Ca2MgTe3 (P-3m1); SevenNet-0 (machine-learned potential); elastic stiffness c44: 22.70 GPa; VRH Poisson's ratio: 0.293; polycrystalline longitudinal elastic wave velocity v_l: 3.938 km/s; transverse elastic wave velocity in the polycrystal: 2.130 km/s; θ_D from the mean sound velocity: 225.9 K
CsRbCaBr4 (I4mm); PET-MAD-S 1.6 (machine-learned potential); elastic stiffness c44: 3.45 GPa; VRH Poisson's ratio: 0.309; polycrystalline longitudinal elastic wave velocity v_l: 2.665 km/s; transverse elastic wave velocity in the polycrystal: 1.401 km/s; θ_D from the mean sound velocity: 135.9 K